DFT results

With PBEsol on HSE06 geometries, we obtain for a zinc atom occupying a silicon lattice site (Zn_Si) in beta-trisilicon tetranitride (charge 0, spin 1, about Cs symmetry, nucleus: Si with 4 N at 1.66 to 1.76 Å, 3.52 Å from the atom with the most spin, mean of 2 alike) (remark: the isotropic part lacks core polarization) a Fermi-contact hyperfine coupling a for silicon-29 of 3.21 MHz and a ²⁹Si dipolar hyperfine coupling T (A∥ = a_iso + 2T) of -0.14 MHz.
With r2SCAN on HSE06 geometries, we obtain for a vacancy of Si next to interstitial H in 4H-SiC in P63mc (4H polytype, charge -2, spin 1/2, on the quasi-cubic site of Si, about C1 symmetry, nucleus: Si with 4 C at 1.83 to 1.90 Å, 1.83 Å from the atom with the most spin, the lower in isotropic coupling's size of 2 such) (remark: the isotropic part lacks core polarization) a Fermi-contact hyperfine coupling a for silicon-29 of 31.0 MHz and a ²⁹Si dipolar hyperfine coupling T (A∥ = a_iso + 2T) of 0.80 MHz.
With PBEsol on HSE06 geometries, we obtain for the complex formed by gallium on a lattice site and zinc on a lattice site (Ga_Si–Zn_Si) in elemental silicon (charge 0, spin 1/2, about Cs symmetry, nucleus: Si with 3 Si at 2.32 to 2.36 Å and 1 Zn at 2.39 Å, with the most spin, mean of 2 alike) (remark: probably depends on the cell's size; the isotropic part lacks core polarization) a Fermi-contact hyperfine coupling a for silicon-29 of -26.9 MHz and a ²⁹Si dipolar hyperfine coupling T (A∥ = a_iso + 2T) of -11.5 MHz.
With PBEsol on HSE06 geometries, we obtain for the complex formed by an aluminum atom occupying a silicon lattice site and the copper interstitial (Al_Si–Cuᵢ) in alpha-quartz silicon(IV) oxide (charge +1, spin 1/2, about C1 symmetry, nucleus: Si with 4 O at 1.59 to 1.64 Å, 2.8 Å from the atom with the most spin) (remark: the isotropic part lacks core polarization) a Fermi-contact hyperfine coupling a for silicon-29 of 4.26 MHz and a ²⁹Si dipolar hyperfine coupling T (A∥ = a_iso + 2T) of 0.62 MHz.